Within DFT-PBEsol, orthorhombic Si8 Ta1 Ti2 V1 (C222) is found to have a mean nearest-neighbour (NN) distance of tantalum for a coordination number of 10 of 2.677 Å.
monoclinic Si6 Ta1 V1 Zr1 (P2) was studied in DFT-r2SCAN, where its mean nearest-neighbour (NN) distance of tantalum for a coordination number of 10 equals 2.710 Å and its mean nearest-neighbour (NN) distance of vanadium for a coordination number of 10 equals 2.676 Å.
Within DFT-PBEsol, Ti2TaNbSi8 (C222) is found to have a mean nearest-neighbour (NN) distance of tantalum for a coordination number of 10 of 2.683 Å.